{"formula": "HfZrO4", "sg": "Pc", "case": "F on O's site next to W on Hf's site, polar orthorhombic phase, Hf and Zr in alternate (001) planes, charge +1, spin 1, on the O site with 2 Hf and 1 Zr at a mean 2.11 Å, about C1 symmetry, nucleus: Zr with 7 O at 2.03 to 2.29 Å, 3.38 Å from the atom with the most spin", "xc": "r2SCAN on HSE06 geometries", "remark": "hardly checked against measurements for such a metal; the isotropic part is numerically unsure by about 3 MHz; the isotropic part lacks core polarization; in a test radical the isotropic part was over 25% off the all-electron value", "a_iso(⁹¹Zr) [MHz]": -7.03}
{"formula": "monoclinic zirconium(IV) oxide", "sg": "No. 14", "case": "Cl_O–O_i center, charge -2, spin 1/2, on the O site with 3 Zr at a mean 2.09 Å, about C1 symmetry, nucleus: Zr with 7 O at 2.05 to 2.21 Å, 3.38 Å from the atom with the most spin", "xc": "PBEsol on HSE06 geometries", "remark": "hardly checked against measurements for such a metal; much of the isotropic part may be the PAW potential's error; the isotropic part is numerically unsure by about 3 MHz; the orbital term is left out, and may be large; the isotropic part lacks core polarization", "a_iso(⁹¹Zr) [MHz]": -5.14}